Calculated properties

crystal; system; theory; remark; result
adsorbate-free (100) surface of Si0.5Ge0.5 with p(2×2)-ordered tilted dimers; "C atom (in C9H17HfN2; bonded to 3 H and N; one of 4 alike) of reacted HfCp(NMe2)3 (split into C9H17HfN2 (on Ge) and C2H6N (on Si)), coverage 0.82 per nm²"; HSE06 ΔSCF on r2SCAN+rVV10 geometries; "its lab check passed, but had no case like this; one random arrangement of the alloy; other products may be lower"; E_B(C 1s) (adsorbate-free surface E_vac = 0, calibrated to one experimental line) 291.08 eV
freestanding (-111)-oriented monoclinic Hf0.5Zr0.5O2 (P21/c) thin film with a thickness of 6 cation layers; Hf and Zr in alternate planes, bare, doped with 1 Mg for Hf and 1 O vacancy per 44 Å² cell, dopants in the second cation layer; one-shot HSE06 on r2SCAN+rVV10 orbitals and geometries; "the same calculation in r2SCAN+rVV10 missed its lab check; includes a move of the O vacancy to the surface"; segregation energy from the film center, negative if favorable -0.641 eV per Mg
splitting of the Si–Si linkage of SiH3-SiH3 (a cluster representing silicon) by HF dissolved in water; 6 further explicit waters, etchant at 1 mol/L, an alternative to the lowest path found, associative path; LC-ωPBE-D3(BJ)/SMD//B3LYP-D4; "this method missed its lab check; rough, as a constrained structure stands in for a saddle"; Δ‡G at 25 °C (greatest increase from the reactants or any preceding local minimum) 130.9 kJ/mol
C_O defect near the interface between amorphous Al2O3 and the amorphous In3GaZn2O8 beneath it; 0.3 Å into the amorphous Al2O3 from interface 1; HISS; "one site in one model; shallow levels aren't counted; includes a wider rearrangement of the stack"; equilibrium charge state over the entire bandgap of amorphous In3GaZn2O8 6 e
cassiterite (stannic oxide); S_O defect, charge +1, spin 1/2, about C2v symmetry, nucleus: Sn with 6 O at 2.06 to 2.10 Å, 3.75 Å from the atom with the most spin, mean of 2 alike; HSE06; this charge is never the stable one; spin density integrated over the atom's Voronoi cell -0.001 electrons
interstitial O near the interface of SiO2 on 4H-SiC(11-20); 0.6 Å into the amorphous SiO2 from interface 1, bonded to 2 Si at charge +2, bonded to 2 Si at charge -2; TASK; "one site in one model; a metastable level in HSE06; its rebonding leaves an atom further out short of a bond; the defect moves or rebonds away from this site; its depth differs with its charge; the same calculation in HSE06 missed its lab check"; defect level (0/-1) above E_V of 4H-SiC 2.20 eV
aqueous oxidation of the Ge-H bond of GeH(SiH3)2-H (a SiGe cluster model) by H2O2 with NH3; 3 further explicit waters, etchant at 1 mol/L, its parts already together, one-step oxidation; r2SCAN-D4/SMD//B3LYP-D4; "this method missed its lab check; the change with temperature is unreliable; B3LYP-D4 and ωB97M-V disagree, so the saddle may be misplaced; ωB97M-V's barriers for Ge and SiGe are far above those from measured etch rates"; common logarithm of the transition-state theory (TST) rate per bond per second with 1 molar pre-associated etchant at 80 °C -3.2
clean Ni(111); ordered monolayer of the alcohol C8H18O (R-OH → RO* + ½ H2, R = octyl), 3.85 molecules per nm², 1 per cell; optB88-vdW on rev-vdW-DF2 geometries; "this kind of calculation missed its lab check; such changes were mostly too negative; noisy by about 0.05 eV"; ΔΦ -1.89 eV
amorphous In-Ga-O with In:Ga = 2:1; Ga atom (bonded to 4 O at 1.88 to 1.93 Å), defect-free, quenched sample 8; r2SCAN with semicore states; "such values missed their lab check; a learned potential made the glass"; C_Q (e²qQ/h) of ⁷¹Ga -18.0 MHz
interstitial H near the Ge(001)/Al2O3 interface; 0.9 Å into the amorphous Al2O3 from interface 1, the upper (001) face of Ge against Al2O3, bonded to 1 O at charge +1, bonded to 1 O at charge -1, Fermi level at the VBM of Ge, against H2 molecules; r2SCAN; "one site in one model; includes a wider rearrangement of the stack; the H stays a proton, with its electrons on the stack's own atoms; not checked against measurements"; "ΔH_f (q = 0) -0.07 eV; ΔH_f (q = -1) -0.09 eV"
α-cristobalite SiO2(101) at a hydroxyl coverage of 4.9 nm⁻² (one OH per silanol Si); "reaction O-Zr(NEtMe)3* + N2H4 → O-Zr(NEtMe)2(NHNH2)* + HNEtMe (co-reactant's ligand exchange; following O-H* + Zr(NEtMe)4 → O-Zr(NEtMe)3* + HNEtMe; the grafted Zr is bonded to one O and one OH of the surface), 1.63 nm² cell"; transition-state theory on r2SCAN+rVV10; "this method missed its lab check on barriers; a barrierless path may exist; a higher saddle may lie on the way; a lower path may exist"; "decadic logarithm of the unimolecular rate constant (s⁻¹) for reaction of the adsorbed complex at 100 °C 4.0; decadic logarithm of the unimolecular rate constant (s⁻¹) for reaction of the adsorbed complex at 200 °C 5.7; decadic logarithm of the unimolecular rate constant (s⁻¹) for reaction of the adsorbed complex at 300 °C 6.9; decadic logarithm of the unimolecular rate constant (s⁻¹) for reaction of the adsorbed complex at 400 °C 7.7"
N2O adsorbed on Rh(111) precovered with 3.0 CH2CHCH2 per nm²; 1.01 nm² cell; RPBE//rev-vdW-DF2; the same calculation in rev-vdW-DF2 missed its lab check on clean surfaces; "adsorbate binding energy (negative = attractive) 0.44 eV; adsorption energy difference from the bare surface (positive if weaker) 0.21 eV"